Simulation summary

At the HSE06 on r2SCAN geometries level, an H atom (neighbours In at 1.80 Å (which has 4 O); nearest O at 2.86 and 2.87 Å) at an O vacancy holding one H (charge +1; as H on metal; the missing O was bonded to 1 In and 2 Ga; nearest metals In at 2.0 Å, Ga at 2.7 Å, Ga at 2.9 Å, Zn at 3.2 Å and Zn at 3.3 Å) in amorphous InGaZnO4 of low density (4.75 g/cm³) (remark: such values missed their lab check, which had only other elements; a learned potential made the glass; includes a lasting rearrangement of the glass) shows a nuclear quadrupole coupling constant C_Q of ²H of 0.050 MHz and a quadrupolar asymmetry parameter η_Q of 0.04.